First-principles data

Tl2Ag5F12 (P-1) by HSE06 hybrid DFT => largest sphere-integrated Ag moment magnitude 0.58 Bohr magnetons, largest sphere-integrated F moment magnitude 0.10 Bohr magnetons
YCoW$_2$O$_8$ (P2) by HSE06 hybrid DFT => largest sphere-integrated Co moment magnitude 2.58 Bohr magnetons, largest sphere-integrated W moment magnitude 0.36 Bohr magnetons
Mn$_4$SiO$_4$(TeO$_3$)Cl$_2$ (P2$_1$/m) by HSE06 hybrid DFT => largest sphere-integrated Mn moment magnitude 4.26 Bohr magnetons
K$_2$LuIrO$_6$ (Fm$\bar{3}$m) by HSE06 hybrid DFT => largest sphere-integrated Ir moment magnitude 0.79 Bohr magnetons
K2Fe(TeO4)2·2H2O (P-1) by HSE06 hybrid DFT => largest sphere-integrated Fe moment magnitude 3.49 Bohr magnetons
Mn$_3$O$_2$F$_4$ (C2) by HSE06 hybrid DFT => largest sphere-integrated Mn moment magnitude 4.08 Bohr magnetons
CsMn(HSO$_4$)(SO$_4$)·2H$_2$O (P1) by HSE06 hybrid DFT => largest sphere-integrated Mn moment magnitude 4.26 Bohr magnetons
Fr$_2$CrI$_4$ (I4/mmm) by HSE06 hybrid DFT => largest sphere-integrated Cr moment magnitude 3.78 Bohr magnetons